Calculated properties

UPb3Tl2S6 [C2/m] / r2SCAN+rVV10 / energy of formation: -0.9 eV per atom
GaNi4La2P3 [P-4m2] / DFT (r2SCAN) / energy of formation: -1.0 eV per atom
RuScYSi2 [I-4m2] / DFT (r2SCAN) / energy of formation: -0.8 eV per atom
Ga3Ag5Ba2 [P-4m2] / DFT (r2SCAN) / energy of formation: -0.3 eV per atom
Pd4In3Ga [P4/mmm] / DFT (r2SCAN) / energy of formation: -0.6 eV per atom
Ba2Au4Zn3Sn [P-4m2] / DFT (r2SCAN) / energy of formation: -0.6 eV per atom
Ir7Mg4Ge6 [Im-3m] / DFT (r2SCAN) / energy of formation: -0.5 eV per atom
Ru6WTi5 [Immm] / DFT (r2SCAN) / energy of formation: -0.7 eV per atom